Simulation summary

Q: What does PET-OMat-S (machine-learned potential) give for Y4AgHg2In (R-3m)?
A: The c44 is 19.80 GPa, the ν_VRH is 0.340, the aggregate compressional wave velocity V_P is 3.313 km s⁻¹, the S-wave velocity of the polycrystalline material is 1.629 km s⁻¹ and the Debye temperature derived from elastic moduli is 184.6 K.

Q: What does SevenNet-l3i5 (machine-learned potential) give for rhombohedral PbSiC2 (R3m) (constrained to the SnSiC2 lattice)?
A: The c44 is 61.60 GPa.

Task: estimate the SevenNet-l3i5 (machine-learned potential) result for trigonal InGa4AlP6 (P3m1).
Answer: c44 30.42 GPa, ν_VRH 0.273, Vickers hardness predicted by an empirical model 5.546 GPa, aggregate compressional wave velocity V_P 5.523 km s⁻¹, S-wave velocity of the polycrystalline material 3.085 km s⁻¹ and Debye temperature derived from elastic moduli 366.3 K

Task: estimate the LDA result for rhombohedral BiAsSTe2 (R3m).
Answer: c44 25.23 GPa and ν_VRH 0.241

Task: estimate the SevenNet-l3i5 (machine-learned potential) result for rhombohedral Sc2CaTiO6 (R3).
Answer: c44 62.41 GPa, ν_VRH 0.311, aggregate compressional wave velocity V_P 8.080 km s⁻¹, S-wave velocity of the polycrystalline material 4.230 km s⁻¹ and Debye temperature derived from elastic moduli 612.5 K

In experiments on Au (Fm-3m), the C44 is 42 GPa (cubic, single crystal, 296.5 K).
Q: What does r²SCAN give for gold?
A: The c44 is 26.56 GPa.

Q: What does PET-MAD-S 1.6 (machine-learned potential) give for trigonal Ta5MoC6 (P-3m1)?
A: The c44 is 209.6 GPa.

Task: estimate the SevenNet-0 (machine-learned potential) result for TiReGe (P-62m).
Answer: c44 41.75 GPa, ν_VRH 0.412, aggregate compressional wave velocity V_P 4.664 km s⁻¹, S-wave velocity of the polycrystalline material 1.806 km s⁻¹ and Debye temperature derived from elastic moduli 246.9 K